Computed values

## YGa3Al2 (P-3m1), (10-10) surface, 7.8 Å film
MS0 results
DOS within ~0.2 eV of EF: 0.354 states/eV per atom

## Ti5Re2Mo (Pmm2)
PET-OMAD-S (machine-learned potential) results
polycrystalline shear wave velocity: 2.529 km s⁻¹
θD^el: 338.3 K

## Cu2CdSiSe4 (I-42m), substitutional antimony on the selenium site, 1 out of 16
DFT-r2SCAN results
substitution energy E_sub: 1.7 eV

## In2Al3As2Sb3 (Cm), Se substituting for As (next to 1 Al and 3 In), 1 in 6
DFT-r2SCAN results
substitution energy E_sub: 0.3 eV

## Ti3Nb2Ru5 (P-1), substitutional zirconium on the niobium site, 1 out of 6
DFT-PBEsol results
DOS within ~0.4 eV of EF: 0.601 states/eV per atom

## AgIn2AsS2 (I-4m2), substitutional selenium on the arsenic site, 1 out of 5
r2SCAN-L results
remark: doubtful: it includes the strain energy of another functional's geometry
substitution energy E_sub: 0.0 eV

## MgSiO3 post-perovskite (Cmcm), As substituting for Mg, 1 in 6
HLE17 results
total spin magnetic moment of the cell: 0.999 μB
maximum atom-resolved spin moment: 0.397 μB

## Li4Be2SnGe (P-4m2)
DFT-HSE06 results
alloy formation enthalpy from the F-43m parent compounds Li2BeSn and Li2BeGe: 13.06 meV per atom

## CaInCl3 (Cmcm), neutral hydrogen in an interstitial position, cell size N_atoms = 30
r2SCAN+rVV10 results
maximum host-atom displacement Δr_max: 0.603 Å

## LaYBC2 (I4mm)
DFT-PBEsol results
remark: without LO-TO splitting
ω_max(Γ): 1306 1/cm

## Sc4IrCo2 (R-3m), neutral Ir-on-Sc antisite (11-fold site), 28-atom cell, from the pure elements
DFT-r2SCAN results
ΔEf: 0.0 eV

## InSeO3F (0 0 1) surface (P-1), t_film = 6.5 Å
DFT-PBEsol results
conduction band minimum below the vacuum level: 3.7 eV